Calculated properties

We ran r2SCAN meta-GGA on a freestanding (001) thin film (t = 1.49 nm) of TiSi2 (space group Fddd) (7-atomic-layer slab, axes chosen so that a < b < c) (remark: not checked against measurements) and found that its energy per atom relative to the bulk crystal at 0 K is 0.234 eV atom⁻¹ and its excess energy per unit nominal surface area at 0 K is 2.00 J/m2.
When a freestanding (100) thin film (t = 1.94 nm) of RuAl (space group Pm-3m) (atomic layers: 13, termination: Al on both faces) is calculated with r2SCAN meta-GGA (remark: not checked against measurements), the per-atom excess energy E_exc vs. bulk (0 K, extra atoms vs. Al metal) is 0.056 eV atom⁻¹ and the excess energy per unit nominal surface area at 0 K with metallic aluminum as the reference for surplus atoms is 0.65 J/m2.
When a suspended 1.02 nm diameter [100]-oriented nanowire of NbAs (space group I4_1md) (16-atom Nb8As8 repeat unit) is calculated with RPBE on rescaled r²SCAN geometries (remark: not checked against measurements; partly reconstructed from the ideal cut), the energy per atom relative to the bulk crystal at 0 K is 0.705 eV atom⁻¹ and the excess energy per unit nominal surface area at 0 K is 1.60 J/m2.
When a freestanding (110) thin film (t = 2.99 nm) of TiN (space group Fm-3m) (20 ML thick) is calculated with r2SCAN meta-GGA (remark: not checked against measurements), the energy per atom relative to the bulk crystal at 0 K is 0.117 eV atom⁻¹ and the excess energy per unit nominal surface area at 0 K is 2.95 J/m2.
When a suspended 0.48 nm diameter [111]-oriented nanowire of Cu (space group Fm-3m) (periodic cell containing 10 atoms) is calculated with RPBE on rescaled r²SCAN geometries (remark: not checked against measurements; partly reconstructed from the ideal cut), the energy per atom relative to the bulk crystal at 0 K is 0.839 eV atom⁻¹ and the excess energy per unit nominal surface area at 0 K is 1.35 J/m2.
When a suspended 0.81 nm diameter [110]-oriented nanowire of NiSi2 (space group Fm-3m) (15-atom Ni5Si10 repeat unit) is calculated with RPBE on rescaled r²SCAN geometries (remark: not checked against measurements; run without spin, though it may be magnetic), the energy per atom relative to the bulk crystal at 0 K is 0.520 eV atom⁻¹ and the excess energy per unit nominal surface area at 0 K is 1.25 J/m2.
When a free-standing 1 nm thick (111) film of Co (space group Fm-3m) (5 atomic layers) is calculated with RPBE on rescaled PBEsol geometries (remark: not checked against measurements), the energy per atom relative to the bulk crystal at 0 K is 0.255 eV atom⁻¹ and the excess energy per unit nominal surface area at 0 K is 1.87 J/m2.
We ran PBEsol on rescaled r²SCAN geometries on a freestanding (100) thin film (t = 0.21 nm) of Cu3Al (space group Pmmn) (a < b, 1 atomic layer thick) (remark: not checked against measurements) and found that its energy per atom relative to the bulk crystal at 0 K is 0.978 eV atom⁻¹ and its excess energy per unit nominal surface area at 0 K is 1.37 J/m2.
We ran r2SCAN meta-GGA on a freestanding (110) thin film (t = 0.27 nm) of Rh (space group Fm-3m) (2 ML thick) (remark: not checked against measurements) and found that its energy per atom relative to the bulk crystal at 0 K is 1.358 eV atom⁻¹ and its excess energy per unit nominal surface area at 0 K is 2.13 J/m2.
We ran PBEsol on rescaled r²SCAN geometries on a freestanding (010) thin film (t = 0.18 nm) of PtSi (space group Pnma) (1-atom-thick layer) (remark: not checked against measurements; as cut, the layer is separate chains rather than a bonded sheet; partly reconstructed from the ideal cut) and found that its energy per atom relative to the bulk crystal at 0 K is 1.900 eV atom⁻¹ and its excess energy per unit nominal surface area at 0 K is 1.84 J/m2.
We ran RPBE on rescaled r²SCAN geometries on a freestanding (110) thin film (t = 1.16 nm) of Ag (space group Fm-3m) (8 ML thick) (remark: not checked against measurements) and found that its energy per atom relative to the bulk crystal at 0 K is 0.130 eV atom⁻¹ and its excess energy per unit nominal surface area at 0 K is 0.66 J/m2.
When a freestanding (111) thin film (t = 3.07 nm) of Al3Sc (space group Pm-3m) (13 ML thick) is calculated with RPBE on rescaled r²SCAN geometries (remark: not checked against measurements), the energy per atom relative to the bulk crystal at 0 K is 0.078 eV atom⁻¹ and the excess energy per unit nominal surface area at 0 K is 1.09 J/m2.
When a suspended 0.77 nm diameter [001]-oriented nanowire of WSi2 (space group I4/mmm) (27-atom W9Si18 repeat unit) is calculated with RPBE on rescaled r²SCAN geometries (remark: not checked against measurements; run without spin, though it may be magnetic), the energy per atom relative to the bulk crystal at 0 K is 0.940 eV atom⁻¹ and the excess energy per unit nominal surface area at 0 K is 2.11 J/m2.
We ran r2SCAN meta-GGA on a suspended 1.21 nm diameter [2-1-10]-oriented nanowire of WC (space group P-6m2) (32-atom W16C16 repeat unit) (remark: not checked against measurements; magnetic here, unlike the bulk, perhaps spuriously) and found that its energy per atom relative to the bulk crystal at 0 K is 0.919 eV atom⁻¹ and its excess energy per unit nominal surface area at 0 K is 4.25 J/m2.
When a suspended 0.99 nm diameter [111]-oriented nanowire of Au (space group Fm-3m) (periodic cell containing 31 atoms) is calculated with RPBE on rescaled r²SCAN geometries (remark: not checked against measurements), the energy per atom relative to the bulk crystal at 0 K is 0.324 eV atom⁻¹ and the excess energy per unit nominal surface area at 0 K is 0.70 J/m2.
When a freestanding (001) thin film (t = 0.79 nm) of Mo2N (space group I4_1/amd) (12 ML thick) is calculated with RPBE on rescaled r²SCAN geometries (remark: not checked against measurements), the energy per atom relative to the bulk crystal at 0 K is 0.266 eV atom⁻¹ and the excess energy per unit nominal surface area at 0 K is 1.39 J/m2.
We ran RPBE on rescaled r²SCAN geometries on a freestanding (111) thin film (t = 0.67 nm) of Ir (space group Fm-3m) (3 ML thick) (remark: not checked against measurements) and found that its energy per atom relative to the bulk crystal at 0 K is 0.570 eV atom⁻¹ and its excess energy per unit nominal surface area at 0 K is 2.09 J/m2.
When a suspended 0.49 nm diameter [100]-oriented nanowire of TaP (space group I4_1md) (4-atom Ta2P2 repeat unit) is calculated with PBEsol on rescaled r²SCAN geometries (remark: not checked against measurements), the energy per atom relative to the bulk crystal at 0 K is 2.011 eV atom⁻¹ and the excess energy per unit nominal surface area at 0 K is 2.54 J/m2.
When a freestanding (100) thin film (t = 1.9 nm) of RuSi (space group Pm-3m) (atomic layers: 13, termination: Si on both faces) is calculated with RPBE on rescaled r²SCAN geometries (remark: not checked against measurements), the per-atom excess energy E_exc vs. bulk (0 K, extra atoms vs. diamond Si) is 0.159 eV atom⁻¹ and the surface energy per nominal area at 0 K (excess atoms referenced to diamond-cubic Si) is 1.91 J/m2.
When a freestanding (11-20) thin film (t = 1.13 nm) of MoP (space group P-6m2) (7 ML thick) is calculated with RPBE on rescaled r²SCAN geometries (remark: not checked against measurements), the energy per atom relative to the bulk crystal at 0 K is 0.354 eV atom⁻¹ and the excess energy per unit nominal surface area at 0 K is 2.20 J/m2.
When a suspended 1.53 nm diameter [110]-oriented nanowire of IrAl (space group Pm-3m) (58-atom Al29Ir29 repeat unit) is calculated with r2SCAN meta-GGA (remark: not checked against measurements; magnetic here, unlike the bulk, perhaps spuriously), the energy per atom relative to the bulk crystal at 0 K is 0.601 eV atom⁻¹ and the excess energy per unit nominal surface area at 0 K is 2.75 J/m2.
We ran r2SCAN meta-GGA on a freestanding (100) thin film (t = 1.1 nm) of CuAl2 (space group I4/mcm) (11 atomic planes thick, aluminum outermost on each side, initially 1.09 Å from the aluminum plane beneath) (remark: not checked against measurements) and found that its per-atom excess energy E_exc vs. bulk (0 K, extra atoms vs. Al metal) is 0.208 eV atom⁻¹ and its excess energy per unit nominal surface area at 0 K with metallic aluminum as the reference for surplus atoms is 1.28 J/m2.
We ran PBEsol on rescaled r²SCAN geometries on a suspended 0.58 nm diameter [010]-oriented nanowire of RhSi (space group Pnma) (6-atom Rh3Si3 repeat unit) (remark: not checked against measurements) and found that its energy per atom relative to the bulk crystal at 0 K is 1.299 eV atom⁻¹ and its excess energy per unit nominal surface area at 0 K is 2.23 J/m2.
When a free-standing 0.88 nm thick (0001) film of NbSi2 (space group P6222) (4 atomic layers) is calculated with RPBE on rescaled r²SCAN geometries (remark: not checked against measurements), the energy per atom relative to the bulk crystal at 0 K is 0.439 eV atom⁻¹ and the excess energy per unit nominal surface area at 0 K is 2.08 J/m2.
We ran r2SCAN meta-GGA on a freestanding (001) thin film (t = 0.64 nm) of Al3Ti (space group I4/mmm) (D022 structure, 3 atomic layers, both faces Al-terminated) (remark: not checked against measurements) and found that its per-atom excess energy E_exc vs. bulk (0 K, extra atoms vs. Al metal) is 0.409 eV atom⁻¹ and its excess energy per unit nominal surface area at 0 K with metallic aluminum as the reference for surplus atoms is 1.35 J/m2.
When a freestanding (100) thin film (t = 2.41 nm) of CoSi (space group P2_13) (44-atomic-layer slab, Co/Si termination on both sides, each cut 0.87 Å above the adjacent Co/Si layer) is calculated with PBEsol on rescaled r²SCAN geometries (remark: not checked against measurements), the energy per atom relative to the bulk crystal at 0 K is 0.125 eV atom⁻¹ and the excess energy per unit nominal surface area at 0 K is 2.30 J/m2.
We ran RPBE on rescaled r²SCAN geometries on a suspended 1.73 nm diameter [111]-oriented nanowire of Ta (space group Im-3m) (periodic cell containing 37 atoms) (remark: not checked against measurements) and found that its energy per atom relative to the bulk crystal at 0 K is 0.621 eV atom⁻¹ and its excess energy per unit nominal surface area at 0 K is 2.33 J/m2.
We ran r2SCAN meta-GGA on a freestanding (110) thin film (t = 2.23 nm) of Mo (space group Im-3m) (10 ML thick) (remark: not checked against measurements) and found that its energy per atom relative to the bulk crystal at 0 K is 0.267 eV atom⁻¹ and its excess energy per unit nominal surface area at 0 K is 3.04 J/m2.
We ran RPBE on rescaled r²SCAN geometries on a suspended 1.24 nm diameter [100]-oriented nanowire of TaAs (space group I4_1md) (24-atom Ta12As12 repeat unit) (remark: not checked against measurements; partly reconstructed from the ideal cut) and found that its energy per atom relative to the bulk crystal at 0 K is 0.570 eV atom⁻¹ and its excess energy per unit nominal surface area at 0 K is 1.60 J/m2.
We ran RPBE on rescaled r²SCAN geometries on a freestanding (110) thin film (t = 0.4 nm) of NiAl (space group Pm-3m) (2 ML thick) (remark: not checked against measurements) and found that its energy per atom relative to the bulk crystal at 0 K is 0.558 eV atom⁻¹ and its excess energy per unit nominal surface area at 0 K is 1.49 J/m2.
We ran RPBE on rescaled r²SCAN geometries on a suspended 0.44 nm diameter [2-1-10]-oriented nanowire of Ru (space group P6_3/mmc) (periodic cell containing 3 atoms) (remark: not checked against measurements) and found that its energy per atom relative to the bulk crystal at 0 K is 2.329 eV atom⁻¹ and its excess energy per unit nominal surface area at 0 K is 2.95 J/m2.
When a free-standing 0.48 nm diameter [001] nanowire of TiSi (space group Pnma) (6 atoms per repeat, as Ti3Si3) is calculated with PBEsol on rescaled r²SCAN geometries (remark: not checked against measurements; partly reconstructed from the ideal cut), the energy per atom relative to the bulk crystal at 0 K is 1.700 eV atom⁻¹ and the excess energy per unit nominal surface area at 0 K is 2.22 J/m2.